Simulation summary

At the PET-OMAD-S (machine-learned potential) level, WGe$_2$ (I4/mmm) (pressure: 3 GPa) shows a lowest optical phonon frequency at Γ (imaginary shown as negative) of 172.9 cm-1.
According to DFT (PBEsol), In$_2$B$_2$P$_3$As (Pmm2) (under biaxial strain of -1.5% in the (100) plane) has a cell length a of 3.607 Å, a length of lattice vector b of 7.150 Å, a c-axis length of 5.515 Å, a D$_{calc}$ of 4.893 g/cm^3, a mean nearest-neighbour distance of 2.156 Å and a shortest center-to-vertex distance in the In coordination polyhedron of 2.456 Å.
At the DFT (PBE) level, Al6AsP2Sb3 (Cm) shows a direction-averaged hole mass m$_h$ (harmonic mean) of 0.212 mₑ.
At the DFT (PBEsol) level, MoCrO$_6$ (Amm2) (under biaxial strain of +1.2% in the (001) plane) shows an electron band mass of 0.89 mₑ.